Computed values

Compound  System  Method  Remark  Solution energy (from the free gas, negative if bound) [eV]  Zero-point correction to the solution energy [eV]
densified amorphous SiO2 network  one Ne atom, at one cell's lowest site, centred 2.77 Å from the nearest atom of the undisturbed glass, closest contact Ne to O 2.79 Å  r²SCAN+rVV10  not checked against measurements; the glass is a bond-switching model  -0.14  0.02